Computed values

formula & case & theory & remark & valence band edge referenced to the upper vacuum level [eV] & conduction band minimum relative to the top vacuum level [eV] \\
\hline
parallel bilayer of GaSe-type AlSe on ZrS$_2$ in AbC BccB stacking & sites lettered from the bottom, anions in capitals, strained to a common lattice & rev-vdW-DF2 & not checked against measurements & -6.045 & -5.349 \\
bilayer of GaSe-type GaInSe2 (Se-In-Ga-Se from the bottom) on ZrSe2 in AbC BaaB stacking & sites lettered from the bottom, anions in capitals, strained to a common lattice & LDA & not checked against measurements & -5.559 & -5.157 \\